{"compound": "intermetallic AgZn3(11-20)", "space_group": "P-6m2", "system": "4.3 Å thin film", "method": "GGA-PBE", "mean distance to the closest neighbouring atom [Å]": 2.620, "film thickness (nucleus to nucleus) [Å]": 2.877, "smallest interatomic separation [Å]": 2.585}
{"compound": "niobium arsenide (NbAs)", "space_group": "I4_1md", "system": "(110) slab, 3.6 Å thin film", "method": "GGA-PBEsol", "mean distance to the closest neighbouring atom [Å]": 2.541, "film thickness (nucleus to nucleus) [Å]": 3.008, "smallest interatomic separation [Å]": 2.524}
{"compound": "N-phase NbNaO3(11-20)", "system": "5.4 Å thin film", "method": "DFT-LDA", "mean distance to the closest neighbouring atom [Å]": 1.947, "film thickness (nucleus to nucleus) [Å]": 4.094, "smallest interatomic separation [Å]": 1.774}
{"compound": "zinc indium aluminum sulfide (ZnInAlS4)", "space_group": "R3m", "system": "(11-20) slab, 5.9 Å thin film", "method": "GGA-PBE", "mean distance to the closest neighbouring atom [Å]": 2.334, "film thickness (nucleus to nucleus) [Å]": 6.060, "smallest interatomic separation [Å]": 2.196}
{"compound": "intermetallic RhCo(11-20)", "space_group": "P-6m2", "system": "7.9 Å thin film", "method": "GGA-PBEsol", "mean distance to the closest neighbouring atom [Å]": 2.452, "film thickness (nucleus to nucleus) [Å]": 6.534, "smallest interatomic separation [Å]": 2.384}
{"compound": "scandium aluminum nitride (Sc2AlN3)", "space_group": "Immm", "system": "(001) slab, 4.6 Å thin film", "method": "GGA-PBE", "mean distance to the closest neighbouring atom [Å]": 2.100, "film thickness (nucleus to nucleus) [Å]": 2.914, "smallest interatomic separation [Å]": 2.078}
{"compound": "yttrium scandium nitride (Y2Sc3N5)", "space_group": "Immm", "system": "(010) slab, 7.0 Å thin film", "method": "GGA-PBEsol", "mean distance to the closest neighbouring atom [Å]": 2.247, "film thickness (nucleus to nucleus) [Å]": 4.593, "smallest interatomic separation [Å]": 2.206}
{"compound": "Fe2P-type Pt2Ge", "space_group": "P-62m", "system": "(10-10) surface, 17.7 Å film", "method": "GGA-PBE", "mean distance to the closest neighbouring atom [Å]": 2.508, "film thickness (nucleus to nucleus) [Å]": 15.94, "smallest interatomic separation [Å]": 2.391}
{"compound": "RuNbSb half-Heusler(110)", "system": "8.7 Å thin film", "method": "r²SCAN", "mean distance to the closest neighbouring atom [Å]": 2.543, "film thickness (nucleus to nucleus) [Å]": 6.952, "smallest interatomic separation [Å]": 2.441}
{"compound": "HgCdSeTe(11-20)", "space_group": "R3m", "system": "4.6 Å thin film", "method": "GGA-PBE", "mean distance to the closest neighbouring atom [Å]": 2.669, "film thickness (nucleus to nucleus) [Å]": 3.020, "smallest interatomic separation [Å]": 2.609}
{"compound": "B1 MgO(001)", "system": "4.2 Å thin film", "method": "r²SCAN", "mean distance to the closest neighbouring atom [Å]": 2.098, "film thickness (nucleus to nucleus) [Å]": 2.151, "smallest interatomic separation [Å]": 2.098}
{"compound": "Mg3HgS2Te2(11-20)", "space_group": "P3m1", "system": "8.6 Å thin film", "method": "GGA-PBEsol", "mean distance to the closest neighbouring atom [Å]": 2.507, "film thickness (nucleus to nucleus) [Å]": 7.676, "smallest interatomic separation [Å]": 2.364}